DFT results

With PBEsol, we obtain for alpha-cristobalite silicon dioxide (space group P4_12_12, No. 92) an energy difference ΔE with respect to the P6222 phase of -9.62 meV atom⁻¹.